Calculated properties

[DFT-HSE06] V_O defect in the vicinity of the interface between a-Al2O3 and the (11-20) surface of ZnO, 0.5 Å from interface 1 on the amorphous Al2O3 side (remark: one site in one model; one charge is only metastable; a lower structure may be missing; this method missed its lab check): E_t − E_v (+2/0), ZnO = 3.46 eV